Calculated properties

## tetragonal InMg2AgTe4 in I-42m
G0W0@r2SCAN results
theoretical G₀W₀ gap: 2.42 eV

## tetragonal Ag3SbS4 in I-42m
HSE06 results
theoretical Eg (direct): 1.16 eV
theoretical Eg (with SOC): 1.14 eV

## Ni4Cu5 in I4/mmm
PBEsol results
theoretical density: 9.41 g/cc
decomposition energy (negative if stable): 23 meV/atom
Fermi-level density of states: 0.97 per eV per atom

## thortveitite-type indium disilicate
r2SCAN+rVV10 results
bulk elastic modulus: 173 GPa

## gamma-molybdenum monocarbide
r2SCAN results
degree of elongation of the equilibrium particle shape: 1.15
Wulff shape flatness: 1
fraction of the Wulff shape covered by the predominant {hkl} family: 31 %
average surface energy γ_avg of the Wulff particle: 3.52 J m-2
formation energy at a particle size of 5 nm: 0.125 eV/atom
equilibrium morphology sphericity: 0.96

## orthorhombic BiAlCdTe in Pmn2_1
r2SCAN results
bulk elastic modulus: 42 GPa

## monoclinic Cd15Hg16SrO32 in C2/m
r2SCANh results
theoretical band gap Eg: 1.9 eV

## hexagonal PbSr3I8 in P6_3mc
r2SCAN results
theoretical density: 4.22 g/cc
decomposition energy (negative if stable): 10 meV/atom
atomization energy per atom: 3.16 eV/atom

## trigonal Ta2CCl2 in P-3m1
r2SCAN results
theoretical density: 8.39 g/cc
atomization energy per atom: 6.31 eV/atom
Fermi-level density of states: 0.258 per eV per atom

## triclinic LiTaO3 (lithium tantalate) in P-1, no spin
r2SCANh results
formation energy from the elements: -2.9 eV/atom
lab value: LiTaO3 (hexagonal, R3c): formation enthalpy -1419.2 kJ/mol (298 K)

## tetragonal Lu4SiS3 in I4/mmm
r2SCAN+rVV10 results
remark: 93% if the elements aren't told apart
fraction of the Wulff shape covered by the predominant {hkl} family: 62 %

## AlB2-type zirconium diboride
r2SCAN results
degree of elongation of the equilibrium particle shape: 1
Wulff shape flatness: 1
average surface energy γ_avg of the Wulff particle: 3.08 J m-2
formation energy at a particle size of 5 nm: -0.811 eV/atom
equilibrium morphology sphericity: 0.94
{0001} Wulff area fraction: 0.0 %

## tetragonal AlNi7Ca2P3 in I-4m2
r2SCAN results
bulk elastic modulus: 141 GPa

## triclinic PdMn7Cu8O16 in P-1
r2SCAN+U results
remark: the magnetic order is undecided
maximum local moment m_max: 3.39 μB
saturation magnetic polarisation Js: 0.09 T
lowest energy among non-FM spin configurations, referenced to FM: -25 meV per magnetic atom

## monoclinic MoSi2O6 in C2/c
r2SCAN+U results
volume per atom: 12 Å³ per atom

## CaLa2SnO6 in R-3
G0W0@r2SCAN (with r2SCAN's spin-orbit coupling added) results
theoretical spin-orbit-corrected G0W0 minimum direct gap: 7.06 eV
theoretical Eg,dir − Eg (G0W0+SOC): 0.33 eV

## Ca4HgSe5 in R3m
HSE06 results
theoretical Eg (direct): 1.33 eV
theoretical Eg (with SOC): 1.21 eV

## LiBiO3 in Pccn
HSE06 with spin-orbit coupling results
minimum direct gap minus fundamental gap from HSE06 with spin-orbit coupling: 0.00 eV
decrease in the HSE06 bandgap on including SOC: -0.04 eV

## cubic V2TiO4 in Fd-3m, ion: Cu, by: interstitial, directions: 1
a search for hops corrected in HSE06 (with a learned potential, which alone relaxed some or all structures) results
HSE06 diffusion barrier for interstitial copper along the most favourable path: 0.11 eV

## tetragonal LiZnPS4 (lithium zinc thiophosphate) in I-4
derived from HSE06, and from the study of self-trapping (r2SCAN+rVV10, with the carrier's self-interaction removed), with any spin-orbit correction results
theoretical Eg (incl. any SOC shift) − STH level depth: 3.08 eV

## hexagonal GaPtU in P-62m
r2SCAN results
formation energy from the elements: -0.8 eV/atom

## tetragonal SnIn2ZnAs4(102) surface in I-42m
r2SCAN+rVV10 results
surface energy: 0.8 J m-2

## monoclinic ordered Ba1.5Ca0.5Ge in P2_1/m
r2SCAN+rVV10 results
average surface energy γ_avg of the Wulff particle: 0.64 J m-2
fraction of the Wulff shape covered by the predominant {hkl} family: 23 %
Wulff shape flatness: 1.207
degree of elongation of the equilibrium particle shape: 1.01
equilibrium morphology sphericity: 0.94
formation energy at a particle size of 5 nm: -0.517 eV/atom

## orthorhombic Sm3SbO7 in Cmcm
r2SCAN, of the electrons alone, at long wavelengths results
real part of the refractive index: 2.016
refractive index anisotropy (Δn): 0.009

## orthorhombic InCu5Th in Pnma
r2SCAN results
theoretical density: 10.01 g/cc
decomposition energy (negative if stable): -49 meV/atom
atomization energy per atom: 4.20 eV/atom
Fermi-level density of states: 0.36 per eV per atom

## hexagonal BePd6Sb2 in P-62m
r2SCAN results
volume per atom: 16 Å³ per atom

## monoclinic RhNiY3 in P2_1/m
r2SCAN results
volume per atom: 23 Å³ per atom

## monoclinic Ta12ScBi3O36 in Cm
r2SCANh results
volume per atom: 13 Å³ per atom

## trigonal Bi5SnPt3 in P31m
r2SCAN results
formation energy from the elements: -0.2 eV/atom

## Zr6Ru7Ga17 in Fm-3m
r2SCAN results
magnetic moment per atom: 0.0 μB per atom

## orthorhombic Ti6SiC4(130) surface in Cmcm
r2SCAN results
remark: on (130), with the saddle 0.74 eV below the gas
dissociative adsorption barrier of gas-phase H2O (r2SCAN): 0.00 eV

## AlSiTe in R-3m
r2SCAN+rVV10 results
volume per atom: 27 Å³ per atom